DFT results

According to hybrid DFT (HSE06), the (010) silver(I) dichromate surface in P-1, no. 2 (terminated by a half-occupied layer of O, with O beneath, from the bulk band edges) has an electron affinity of 5.3 eV.

According to r2SCAN with HSE06 band edges, the point defect Mg_{La} in Br2FLa2N in Ibam, no. 72 (under the most favorable growth conditions for the defect) has a formation energy with Fermi level in mid gap of 1.65 eV.